Simulation summary

- Co20Mn3B6 [Fm-3m, #225], isolated Cu solute atom: DFT-r2SCAN Cu solution enthalpy 0.07 eV, dissolution energy of copper at saturation 0.07 eV, Cu solute misfit volume ΔV -0.1 Å^3, excess of the dissolution enthalpy at saturation over its element-referenced value 0.00 eV
- IrSbS3 [Pnma, #62]: r2SCAN+rVV10 magnetization M 0.00 μ_B/atom
- V4B3N [Cmcm, #63]: DFT-r2SCAN D_calc 5.84 g cm⁻³, ΔE vs. competing phases 21 meV atom⁻¹, crystal binding energy relative to isolated atoms 6.26 eV/atom, electronic density of states at the Fermi level N(E_F) 0.28 per eV per atom
- Zr3MgN [Pm-3m, #221]: DFT-r2SCAN D_calc 5.62 g cm⁻³, ΔE vs. competing phases 34 meV atom⁻¹, crystal binding energy relative to isolated atoms 5.52 eV/atom, electronic density of states at the Fermi level N(E_F) 0.46 per eV per atom
- Mo4IrScO12 [Cmm2, #35]: r2SCAN+U V/N 11.4 Å^3/atom
- TcHg10MgTe4S8 [P1, #1]: r2SCAN+rVV10 bulk modulus B_0 51 GPa
- AlPtSi [Cmce, #64], (311)-oriented surface: DFT-r2SCAN work function Φ 4.50 eV
- Zn23N16 [P1], (01-1) surface: DFT-r2SCAN surface energy per unit area 1.01 J/m²